Computed values

amorphous Si3N4 with NH2 and NH surface densities of 4.3 and 4.3 nm⁻², respectively, C atom (bonded to 3 H and Ga; one of 3 alike) of intact adsorbed GaMe3, surface concentration Γ = 0.86 nm⁻²
functional: PBEsol ΔSCF on r²SCAN+rVV10 geometries
remark: not checked against measurements; one small patch, and a learned potential made the glass; the surface is metastable, as it has a lower form
C 1s core-level shift relative to C bonded to 3 H and Ga in gas-phase GaMe3: -2.32 eV

Ru(0001) surface with a 1/4 ML p(2×2) oxygen adlayer in hcp hollow sites, C atom (bonded to H, 2 C and Mg; one of 5 alike) of intact adsorbed MgCp2, surface concentration Γ = 0.99 nm⁻²
functional: RPBE ΔSCF on r²SCAN+rVV10 geometries
remark: not checked against measurements; partly dissociated, with a bond stretched by over 18%
core-level C 1s binding-energy shift (relative to C bonded to H, 2 C and Mg in gaseous MgCp2, after adding the adsorbate-free surface's work function): -0.69 eV

trimethylsilylated α-cristobalite SiO2(101) (2.4 OSiMe3/nm², 2.4 OH/nm²), C atom (in C5H10O2; bonded to 2 O and C, and to C of the surface) of reacted tBuCOOH (turned into C6H13O2 (with CH3 from the slab, on Si)), surface concentration Γ = 0.61 nm⁻²
functional: HSE06 ΔSCF on r²SCAN+rVV10 geometries
remark: not checked against measurements; one of several forms of this termination; other products may be lower
core-level C 1s binding-energy shift (relative to C bonded to 2 O and C in gaseous tBuCOOH): -1.72 eV

Ir(111) slab with a p(2×2) array of O adatoms in threefold fcc positions (¼ monolayer), C atom (in CHO; bonded to H and O, and to O of the surface) of reacted HCHO (split into CHO (on Ir and O) and H (on Ir)), surface concentration Γ = 0.98 nm⁻²
functional: PBEsol ΔSCF on r²SCAN+rVV10 geometries
remark: not checked against measurements; other products may be lower
vacuum-referenced C 1s BE shift (adsorbate-free substrate's work function added) from the gas-phase HCHO value for C with bonds to 2 H and O: -1.97 eV

Si(100)-(2×1), with one OH and one H on each dimer, and every OH on the same side of the row, C atom (bonded to 2 H, C and Ga; one of 3 alike) of intact adsorbed GaEt3, coverage 0.85 per nm²
functional: HSE06 ΔSCF on r²SCAN+rVV10 geometries
remark: not checked against measurements
core-level C 1s binding-energy shift (relative to C bonded to 2 H, C and Ga in gaseous GaEt3): -1.92 eV

pristine Rh(111), C atom (bonded to 3 H and C; 6.5 Å above the adsorbate-free surface's top heavy atom) of intact adsorbed Si(OEt)4, surface concentration Γ = 1.01 nm⁻²
functional: PBEsol ΔSCF on r²SCAN+rVV10 geometries
remark: not checked against measurements; the hole is probably overscreened in this small cell; a charge-transfer final state, so the main line may lie higher
core-level C 1s binding-energy shift (relative to C bonded to 3 H and C in gaseous Si(OEt)4, after adding the adsorbate-free surface's work function): 1.34 eV

clean (-111) face of ZrO2 in the monoclinic phase, C atom (in C6H18HfN3; bonded to 3 H and N; one of 6 alike) of the adsorbed product of the step Hf(NMe2)4 → Hf(NMe2)3* + NMe2*, surface concentration Γ = 0.75 nm⁻²
functional: HSE06 ΔSCF on r²SCAN+rVV10 geometries
remark: not checked against measurements; the product may have lower forms
core-level shift (CLS) of C 1s referenced to the C atom with 3 H and one N as nearest neighbors in an isolated Hf(NMe2)4 molecule: -0.21 eV

structurally distorted (100)-oriented cubic TaN with a bare surface, C atom (in C2H6N; bonded to 3 H and N; one of 2 alike) of reacted SiMe3(NMe2) (split into C3H9Si (on N) and C2H6N (on Ta)), surface concentration Γ = 0.65 nm⁻²
functional: PBEsol ΔSCF on r²SCAN+rVV10 geometries
remark: not checked against measurements; the thin slab distorts; the surface is metastable, as it has a lower form; the slab is probably too thin, so it may be 0.4 eV off; other products may be lower
C 1s core-level shift vs. C bound to 3 H and N in gas-phase DMATMS after adding the work function of the adsorbate-free surface: -1.86 eV

bare, unpassivated (110) RuAl, C atom (bonded to 3 H and C; C-C 1.53 Å; one of 2 alike) of intact adsorbed GaEt3, surface concentration Γ = 1.00 nm⁻²
functional: r²SCAN ΔSCF on r²SCAN+rVV10 geometries
remark: not checked against measurements; partly dissociated, with a bond stretched by over 18%; at best metastable, as a reacted form is lower
C 1s binding energy shift relative to C bonded to 3 H and C in gas-phase triethylgallium, after adding the work function of the adsorbate-free surface: -1.02 eV
initial-state part of the C 1s shift (relative to C bonded to 3 H and C in gaseous GaEt3, after adding the adsorbate-free surface's work function): 1.01 eV
final-state (screening) part of the C 1s shift (relative to C bonded to 3 H and C in gaseous GaEt3, after adding the adsorbate-free surface's work function): -2.03 eV

Mo(110)-(2×1)-O (θ = 1/2, 3-fold hollow sites), C atom (in CH3O; bonded to 3 H and O) of reacted SiMe3(OMe) (split into C3H9Si (on O) and CH3O (on Mo)), surface concentration Γ = 0.89 nm⁻²
functional: RPBE ΔSCF on r²SCAN+rVV10 geometries
remark: not checked against measurements; other products may be lower
core-level C 1s binding-energy shift (relative to C bonded to 3 H and O in gaseous SiMe3(OMe), after adding the adsorbate-free surface's work function): -0.98 eV

pristine α-Al2O3(0001), C atom (in CHO2; bonded to H and 2 O) of reacted HCOOH (split into CHO2 (on Al) and H (on O)), surface concentration Γ = 0.73 nm⁻²
functional: HSE06 ΔSCF on r²SCAN+rVV10 geometries
remark: not checked against measurements; other products may be lower; less sure, as electrons probably drifted into a level that the hole pulls down
C 1s CLS (ref. C bonded to H and 2 O in HCOOH gas): -2.15 eV

uncovered (111) face of CoSi2 with a terminal silicon–cobalt–silicon trilayer, C atom (in C2F3O; bonded to O and C, and to Co of the surface) of reacted CF3COOH (split into OH (on Co and Si) and C2F3O (on Co and Si)), surface concentration Γ = 0.91 nm⁻²
functional: r²SCAN ΔSCF on r²SCAN+rVV10 geometries
remark: not checked against measurements; other products may be lower
C 1s core-level shift relative to C bonded to 2 O and one C in gas-phase CF3COOH after adding the work function of the adsorbate-free surface: -6.09 eV
C 1s core-level shift in the initial-state approximation (referenced to C bonded to 2 O and C in gas-phase CF3COOH, with the pre-adsorption work function added): -0.79 eV
final-state contribution to the C 1s core-level shift relative to C bonded to 2 O and C in gas-phase CF3COOH after adding the work function of the adsorbate-free surface: -5.30 eV

beta-Ga2O3, C substituting for O, charge +4, on the O site with 3 Ga at 1.84 to 1.94 Å, atom: C with 3 O at 1.28 to 1.30 Å, part of the defect
functional: r²SCAN ΔSCF
remark: such values missed their lab check; less sure, as charge may have moved towards the hole
C 1s XPS chemical shift vs. interstitial C (q = +4): -0.19 eV
final-state component of the C 1s CLS (vs. C_i with q = +4): 0.15 eV

clean C54-TiSi2(001) slab, C atom (in CH3; bonded to 3 H, and to Si of the surface) of reacted InMe3 (split into C2H6In (on Si and Ti) and CH3 (on Si)), surface concentration Γ = 0.64 nm⁻²
functional: RPBE ΔSCF on r²SCAN+rVV10 geometries
remark: not checked against measurements; the thin slab distorts; the surface is metastable, as it has a lower form; other products may be lower
C 1s XPS chemical shift vs. gas-phase In(CH3)3 (C bonded to 3 H and In) after adding the surface's pre-adsorption work function: -1.51 eV

SiO2 on the polar faces of 4H-SiC (model 3), C atom (bonded to 1 F at 1.43 Å and 3 Si at 1.89 Å; bonded to the added F; 0.8 Å into the 4H-SiC from the interface at the C face (000-1) of 4H-SiC) at a C dangling bond (backed by three Si) with added F (charge 0; at the interface at the C face (000-1) of 4H-SiC) in a stack
functional: HSE06 ΔSCF
remark: atoms' shifts narrowly missed their lab check; one small model of the interface
C 1s core-level shift (CLS) referenced to the same atom in the defect-free cell: 1.81 eV

bare W(110), C atom (in C6H5CoO; bonded to H, 2 C and Co; one of 5 alike) of reacted CoCp(CO)2 (split into C6H5CoO (on W) and CO (on W)), coverage 0.88 per nm²
functional: r²SCAN ΔSCF on r²SCAN+rVV10 geometries
remark: not checked against measurements; other products may be lower
core-level C 1s binding-energy shift (relative to C bonded to H, 2 C and Co in gaseous CoCp(CO)2, after adding the adsorbate-free surface's work function): -1.41 eV
initial-state part of the C 1s shift (relative to C bonded to H, 2 C and Co in gaseous CoCp(CO)2, after adding the adsorbate-free surface's work function): 0.77 eV
final-state (screening) part of the C 1s shift (relative to C bonded to H, 2 C and Co in gaseous CoCp(CO)2, after adding the adsorbate-free surface's work function): -2.18 eV

hydroxylated monoclinic HfO2(-111) surface (2.3 terminal OH/nm², 2.3 bridging OH/nm²), C atom (bonded to N and 2 C; C-N 1.36 Å, C-C 1.40 to 1.41 Å) of intact adsorbed benzotriazole, surface concentration Γ = 0.76 nm⁻²
functional: PBEsol ΔSCF on r²SCAN+rVV10 geometries
remark: not checked against measurements
core-level C 1s binding-energy shift (relative to C bonded to N and 2 C in gaseous benzotriazole, 1.38, 1.40 and 1.41 Å from its heavy neighbours): -0.26 eV

pristine Cu(111), C atom (in C5H5; bonded to H and 2 C, and to Cu of the surface; one of 4 alike) of the adsorbed product of the step RuCp2 → Ru(C5H5)* + C5H5*, surface concentration Γ = 1.14 nm⁻²
functional: RPBE ΔSCF on r²SCAN+rVV10 geometries
remark: not checked against measurements; the product may have lower forms
C 1s core-level shift relative to C bonded to H, 2 C and Ru in gas-phase RuCp2 (adsorbate-free surface's work function added): -1.28 eV

bare Co(0001), C atom (in C4H10Al; bonded to 2 H, C and Al; C-C 1.53 Å, C-Al 2.03 Å) of reacted AlEt3 (split into C4H10Al (on Co) and C2H5 (on Co)), coverage 1.19 per nm²
functional: RPBE ΔSCF on r²SCAN+rVV10 geometries
remark: not checked against measurements; other products may be lower
core-level C 1s binding-energy shift (relative to C bonded to 2 H, C and Al in gaseous AlEt3, after adding the adsorbate-free surface's work function): -1.27 eV

4H-SiC (space group P63mc), interstitial Cu, 4H polytype, charge +1, atom: C with 4 Si at 1.85 to 1.99 Å and 1 Cu at 1.96 Å, 2.0 Å from the defect
functional: HSE06 ΔSCF on r²SCAN geometries
remark: such values missed their lab check
C 1s binding energy shift with respect to the corresponding site in the pristine bulk: 0.87 eV
C 1s core-level shift with respect to the site-averaged pristine bulk value: 0.89 eV

bare NiAl(110), C atom (bonded to 3 H and C; one of 4 alike) of intact adsorbed Si(OEt)4, coverage 1.08 per nm²
functional: RPBE ΔSCF on r²SCAN+rVV10 geometries
remark: not checked against measurements; partly dissociated, with a bond stretched by over 18%; the hole is probably overscreened in this small cell
core-level C 1s binding-energy shift (relative to C bonded to 3 H and C in gaseous Si(OEt)4, after adding the adsorbate-free surface's work function): -0.68 eV

bare wurtzite ZnO(10-10), C atom (in C9H24HfN3; bonded to 3 H and C; one of 3 alike) of the adsorbed product of the step Hf(NEtMe)4 → Hf(NEtMe)3* + NEtMe*, coverage 0.75 per nm²
functional: r²SCAN ΔSCF on r²SCAN+rVV10 geometries
remark: not checked against measurements; the product may have lower forms
C 1s CLS (ref.: C bonded to 3 H and 1 C in gaseous Hf(NMeEt)4): -0.02 eV
initial-state part of the C 1s shift (relative to C bonded to 3 H and C in gaseous Hf(NEtMe)4): 0.98 eV
final-state (screening) part of the C 1s shift (relative to C bonded to 3 H and C in gaseous Hf(NEtMe)4): -1.00 eV

bare a-InGaZnO4, C atom (bonded to 3 H and Ga, and to Zn of the surface) of intact adsorbed GaMe3, surface concentration Γ = 0.86 nm⁻²
functional: r²SCAN ΔSCF on r²SCAN+rVV10 geometries
remark: not checked against measurements; one small patch, and a learned potential made the glass; at best metastable, as a reacted form is lower
C 1s core-level shift relative to C bonded to 3 H and Ga in gas-phase GaMe3: 0.00 eV
initial-state part of the C 1s shift (relative to C bonded to 3 H and Ga in gaseous GaMe3): 1.53 eV
final-state (screening) part of the C 1s shift (relative to C bonded to 3 H and Ga in gaseous GaMe3): -1.53 eV

Si0.5Ge0.5(100)-(2×1), with one H on each dimer atom, C atom (in C4H10Al; bonded to 3 H and C; one of 2 alike) of reacted AlEt3 (split into C4H10Al (on Ge) and C2H5 (on Si)), coverage 0.82 per nm²
functional: HSE06 ΔSCF on r²SCAN+rVV10 geometries
remark: not checked against measurements; one random arrangement of the alloy; other products may be lower
C 1s binding energy shift relative to C bonded to 3 H and C in gas-phase AlEt3: -0.86 eV

bare, unpassivated (110) GaAs, C atom (bonded to 3 H and C; one of 2 alike) of intact adsorbed acetylacetone (enol), surface concentration Γ = 0.74 nm⁻²
functional: PBEsol ΔSCF on r²SCAN+rVV10 geometries
remark: not checked against measurements
ΔBE(C 1s) vs. C bonded to 3 H and C in Hacac(g) (heavy neighbor at 1.49 Å): -0.85 eV